Task: estimate the PBEsol result for NaPdPSe4 (I4/mcm) (under biaxial strain of -0.5% in the (100) plane).
Answer: lattice constant c 12.93 Å, density 4.400 g/cm³, mean distance to the nearest neighbour 2.387 Å, shortest distance from Pd to its first shell of neighbours 2.440 Å, longest distance from Pd to its first shell of neighbours 2.440 Å and strain normal to the (100) plane 0.481 %

Q: What does LDA give for Na2NiO2 (Immm) (+3% axial strain in the [100] direction)?
A: The energy relative to the unstrained cell is 7.590 meV/atom and the uniaxial stress, positive in tension is 7.121 GPa.

Task: estimate the r2SCAN+D4 result for AlBNAs (P-6m2) (under 0.5 GPa pressure).
Answer: computed band gap 0.2 eV

Task: estimate the LDA result for Cu2AlSn (P-6m2).
Answer: volume 16 Å³ per atom